Computed values

crystal & symmetry & system & method & cell volume per atom [Å³/atom] \\
\hline
orthorhombic Cu$_{2}$WS$_{2}$Se$_{2}$ & No. 42 & at 4 GPa & MACE-MPA-0+D3(BJ) (machine-learned potential) & 19.9 \\
trigonal YGaN$_{2}$ & No. 156 & - & r²SCAN+rVV10 & 14.7 \\